Computed values

With r²SCAN+SOC, we obtain for electron transport in Ag2HgSnTeSe3 (Cm) (remark: The undoped crystal's own electrons and holes change the coefficient by 10 μV/K or more up to 10¹⁸ per cm³ at 300 K, up to 10¹⁹ at 600 K and up to 10¹⁹ at 900 K, and the second set's often at heavier doping and lower temperature too. Those values hang on the gap, and on giving electrons and holes the same relaxation time. r2SCAN can close a real gap. HSE06 gives these bands a gap of 0.23 eV) a highest power factor over relaxation time (300 K) of 2.8 ×10¹⁰ W/(m K² s), a highest power factor over relaxation time (600 K) of 11 ×10¹⁰ W/(m K² s) and a highest power factor over relaxation time (900 K) of 22 ×10¹⁰ W/(m K² s).
Calculations on p-type carriers in BaTiN2 (P4/nmm) with r²SCAN+SOC (remark: The undoped crystal's own electrons and holes change the coefficient by 10 μV/K or more up to 10¹⁸ per cm³ at 900 K, and the second set's often at heavier doping and lower temperature too. Those values hang on the gap, and on giving electrons and holes the same relaxation time. r2SCAN usually makes a gap too narrow. HSE06 gives these bands a gap of 1.74 eV) yield a highest power factor over relaxation time (300 K) of 29 ×10¹⁰ W/(m K² s), a highest power factor over relaxation time (600 K) of 61 ×10¹⁰ W/(m K² s) and a highest power factor over relaxation time (900 K) of 96 ×10¹⁰ W/(m K² s).
With HSE06+SOC, we obtain for p-type carriers in strontium metatantalate (P4/mmm) a highest power factor over relaxation time (300 K) of 25 ×10¹⁰ W/(m K² s), a highest power factor over relaxation time (600 K) of 51 ×10¹⁰ W/(m K² s) and a highest power factor over relaxation time (900 K) of 69 ×10¹⁰ W/(m K² s).
Calculations on holes in Ag3SbS3 (P21/c) with r²SCAN+SOC yield a highest power factor over relaxation time (300 K) of 15 ×10¹⁰ W/(m K² s), a highest power factor over relaxation time (600 K) of 21 ×10¹⁰ W/(m K² s) and a highest power factor over relaxation time (900 K) of 24 ×10¹⁰ W/(m K² s).
Calculations on p-type carriers in ordered Ga0.5Al0.5Sb (R3m) with HSE06+SOC yield a highest power factor over relaxation time (300 K) of 4.7 ×10¹⁰ W/(m K² s), a highest power factor over relaxation time (600 K) of 15 ×10¹⁰ W/(m K² s) and a highest power factor over relaxation time (900 K) of 31 ×10¹⁰ W/(m K² s).
Calculations on holes in Zr(HPO3)2 (P-3) with r²SCAN+SOC yield a highest power factor over relaxation time (300 K) of 10 ×10¹⁰ W/(m K² s), a highest power factor over relaxation time (600 K) of 20 ×10¹⁰ W/(m K² s) and a highest power factor over relaxation time (900 K) of 26 ×10¹⁰ W/(m K² s).
Calculations on electron transport in SrCaAgBi (F-43m) with r²SCAN+SOC (remark: The undoped crystal's own electrons and holes change the coefficient by 10 μV/K or more up to 10¹⁹ per cm³ at 300 K, up to 10²⁰ at 600 K and up to 10²⁰ at 900 K, and the second set's often at heavier doping and lower temperature too. Those values hang on the gap, and on giving electrons and holes the same relaxation time. r2SCAN usually makes a gap too narrow. HSE06 gives these bands a gap of 0.05 eV) yield a highest power factor over relaxation time (300 K) of 57 ×10¹⁰ W/(m K² s), a highest power factor over relaxation time (600 K) of 150 ×10¹⁰ W/(m K² s) and a highest power factor over relaxation time (900 K) of 210 ×10¹⁰ W/(m K² s).
Calculations on electron transport in SrGaAlTe4 (P4/nbm) with r²SCAN+SOC yield a highest power factor over relaxation time (with a coefficient of at least 100 microvolt per K, 300 K) of 2.1 ×10¹⁰ W/(m K² s), a highest power factor over relaxation time (with a coefficient of at least 100 microvolt per K, 600 K) of 5.8 ×10¹⁰ W/(m K² s) and a highest power factor over relaxation time (with a coefficient of at least 100 microvolt per K, 900 K) of 16 ×10¹⁰ W/(m K² s).
Calculations on electron transport in LuB2C2 (P4/mbm) with HSE06+SOC yield a highest power factor over relaxation time (300 K) of 1.2 ×10¹⁰ W/(m K² s), a highest power factor over relaxation time (600 K) of 3.7 ×10¹⁰ W/(m K² s) and a highest power factor over relaxation time (900 K) of 6.3 ×10¹⁰ W/(m K² s).
With r²SCAN+SOC, we obtain for electrons in Ge2As2Te5 (P-3m1) (remark: The undoped crystal's own electrons and holes change the coefficient by 10 μV/K or more up to 10¹⁸ per cm³ at 300 K, up to 10¹⁹ at 600 K and up to 10²⁰ at 900 K, and the second set's often at heavier doping and lower temperature too. Those values, of which some even have their sign reversed, hang on the gap, and on giving electrons and holes the same relaxation time. r2SCAN usually makes a gap too narrow. HSE06 gives these bands a gap of 0.37 eV) a highest power factor over relaxation time (300 K) of 29 ×10¹⁰ W/(m K² s), a highest power factor over relaxation time (600 K) of 81 ×10¹⁰ W/(m K² s) and a highest power factor over relaxation time (900 K) of 120 ×10¹⁰ W/(m K² s).
Calculations on electron transport in MgGa2Se2S2 (R-3m) with HSE06+SOC yield a highest power factor over relaxation time (with a coefficient of at least 100 microvolt per K, 300 K) of 1.9 ×10¹⁰ W/(m K² s) and a highest power factor over relaxation time (with a coefficient of at least 100 microvolt per K, 600 K) of 5.3 ×10¹⁰ W/(m K² s).
Calculations on p-type carriers in tetragonal CsPb2Cl5 with r²SCAN+SOC yield a highest power factor over relaxation time (300 K) of 24 ×10¹⁰ W/(m K² s), a highest power factor over relaxation time (600 K) of 30 ×10¹⁰ W/(m K² s) and a highest power factor over relaxation time (900 K) of 29 ×10¹⁰ W/(m K² s).
Calculations on p-type carriers in beta-bismuth tetratitanate with r²SCAN+SOC yield a highest power factor over relaxation time (300 K) of 11 ×10¹⁰ W/(m K² s), a highest power factor over relaxation time (600 K) of 18 ×10¹⁰ W/(m K² s) and a highest power factor over relaxation time (900 K) of 27 ×10¹⁰ W/(m K² s).
Calculations on holes in ScGa7N8 (Cm) with r²SCAN+SOC yield a highest power factor over relaxation time (300 K) of 17 ×10¹⁰ W/(m K² s), a highest power factor over relaxation time (600 K) of 39 ×10¹⁰ W/(m K² s) and a highest power factor over relaxation time (900 K) of 47 ×10¹⁰ W/(m K² s).
Calculations on electrons in RbCuO (I4/mmm) with r²SCAN+SOC yield a highest power factor over relaxation time (300 K) of 5.4 ×10¹⁰ W/(m K² s), a highest power factor over relaxation time (600 K) of 16 ×10¹⁰ W/(m K² s) and a highest power factor over relaxation time (900 K) of 26 ×10¹⁰ W/(m K² s).
Calculations on p-type carriers in Ba2Sr3CaMg2Si4O16 (Pm) with HSE06+SOC yield a highest power factor over relaxation time (300 K) of 17 ×10¹⁰ W/(m K² s), a highest power factor over relaxation time (600 K) of 25 ×10¹⁰ W/(m K² s) and a highest power factor over relaxation time (900 K) of 28 ×10¹⁰ W/(m K² s).